the study of adsorption in HSE06+D4 (starting from r2SCAN+rVV10's structures) predicts that the (101) surface of monoclinic Al2Cu2Te3Se in C2, #5 has a HSE06-D4 E_ad of C of 4.51 eV.